Calculated properties

rock-salt titanium nitride by PBE => electronic density of states near the Fermi level (within about 0.2 eV) 0.431 states/eV per atom, average v$_F$ 6.909 10⁵ m/s, free-carrier plasma energy averaged over all directions 7.594 eV, orientation-averaged ρλ product 6.141 10⁻¹⁶ Ω m²; vs measured: plasma energy 7 eV
alpha-nickel(II) sulfide [P6$_3$/mmc] by r²SCAN => electronic density of states near the Fermi level (within about 0.2 eV) 0.626 states/eV per atom, Voigt–Reuss–Hill shear modulus 16.28 GPa, Hill-averaged Young's modulus 47.09 GPa, stiffness matrix element C11 189.0 GPa, stiffness matrix element C12 150.1 GPa, stiffness matrix element C13 104.0 GPa
TiRu$_3$ [I4/mmm] by PBE+SOC => electronic density of states near the Fermi level (within about 0.2 eV) 1.268 states/eV per atom, average v$_F$ 3.283 10⁵ m/s
β-LiPb by PBEsol => electronic density of states near the Fermi level (within about 0.2 eV) 0.335 states/eV per atom, average v$_F$ 14.26 10⁵ m/s, Voigt–Reuss–Hill shear modulus 14.41 GPa, Hill-averaged Young's modulus 38.16 GPa, stiffness matrix element C11 50.84 GPa, stiffness matrix element C12 28.85 GPa
CuZnN [F$\bar{4}$3m] by r2SCAN+rVV10 => electronic density of states near the Fermi level (within about 0.2 eV) 0.121 states/eV per atom
HfPt2Sn [Fm-3m] by MS2 => electronic density of states near the Fermi level (within about 0.2 eV) 0.491 states/eV per atom, average v$_F$ 6.411 10⁵ m/s
γ-molybdenum monocarbide, +1.5% uniaxial strain along [11-20] by LDA => electronic density of states near the Fermi level (within about 0.2 eV) 0.213 states/eV per atom, average v$_F$ 5.700 10⁵ m/s
InAuCuSb [P3m1] by PW91 => electronic density of states near the Fermi level (within about 0.2 eV) 0.334 states/eV per atom, average v$_F$ 9.638 10⁵ m/s